rev-vdW-DF2 predicts that the band of the Si-O stretch of OH bonded to Si (mixed with the bend of OH bonded to Si; motion of the slab's own bonds; the 3rd highest in wavenumber of 3 such; one mode per cell) at the reacting site after the step O-HfBr3* + H → O-HfBr2* + HBr (earlier: HfBr4 binds at O-H and loses Br as HBr) on α-cristobalite SiO2(101) with a single-silanol density of 4.9 nm⁻² (supercell cross-section 1.6 nm²) (remark: the product may have lower forms) has a d_avg of the bonds involved in the stretching mode of 1.653 Å.